formula  symmetry  method  result
B1 Pt2 Rh4 Sc2  I4/mmm, No. 139  r2SCAN  electron occupation of the 2p subshell per boron atom 2.5; occupied B 2p band centre relative to EF -5.11 eV
Co1 Hf6 N4  Cmcm, No. 63  r2SCAN  electron occupation of the 3d subshell per cobalt atom 7.8; occupied Co 3d band centre relative to EF -2.30 eV; electron occupation of the 5d subshell per hafnium atom 2.6; occupied Hf 5d band centre relative to EF -3.46 eV; electron occupation of the 2p subshell per nitrogen atom 4.1; occupied N 2p band centre relative to EF -5.65 eV
F11 Fe1 Hf2  Ibam, No. 72  r2SCAN+U  electron occupation of the 3d subshell per iron atom 5.5; Fe 3d-band center vs. VBM (occupied states) -5.39 eV; electron occupation of the 5d subshell per hafnium atom 1.4; Hf 5d-band center vs. VBM (occupied states) -2.97 eV; electron occupation of the 2p subshell per fluorine atom 5.6; F 2p-band center vs. VBM (occupied states) -1.77 eV
Ca2 Pd3 Pt1 Si4  P-4m2, No. 115  r2SCAN  electron occupation of the 4d subshell per palladium atom 9.3; occupied Pd 4d band centre relative to EF -4.21 eV; electron occupation of the 5d subshell per platinum atom 9.0; occupied Pt 5d band centre relative to EF -4.28 eV; electron occupation of the 3p subshell per silicon atom 3.1; occupied Si 3p band centre relative to EF -3.60 eV
Cr2Rh3Pt3  Pmmm  r2SCAN  electron occupation of the 3d subshell per chromium atom 4.9; occupied Cr 3d band centre relative to EF -2.34 eV; electron occupation of the 4d subshell per rhodium atom 8.3; occupied Rh 4d band centre relative to EF -2.90 eV; electron occupation of the 5d subshell per platinum atom 8.9; occupied Pt 5d band centre relative to EF -3.99 eV
La1 Ru1 Sn1  C2/m, No. 12  r2SCAN  electron occupation of the 5d subshell per lanthanum atom 2.1; occupied La 5d band centre relative to EF -2.30 eV; electron occupation of the 4f subshell per lanthanum atom 0.3; occupied La 4f band centre relative to EF -1.44 eV; electron occupation of the 4d subshell per ruthenium atom 7.4; occupied Ru 4d band centre relative to EF -2.00 eV
Cl5 Hg7 In1 S6  P-1, No. 2  r2SCAN+rVV10  electron occupation of the 5d subshell per mercury atom 9.9; Hg 5d-band center vs. VBM (occupied states) -6.07 eV; electron occupation of the 5s subshell per indium atom 0.9; In 5s-band center vs. VBM (occupied states) -6.67 eV; electron occupation of the 5p subshell per indium atom 1.5; electron occupation of the 3p subshell per sulfur atom 4.8
Ga1 Mo1 O6 W1  Pc, No. 7  r2SCAN+U  electron occupation of the 4d subshell per molybdenum atom 3.7; Mo 4d-band center vs. VBM (occupied states) -3.76 eV; electron occupation of the 2p subshell per oxygen atom 4.9; O 2p-band center vs. VBM (occupied states) -4.02 eV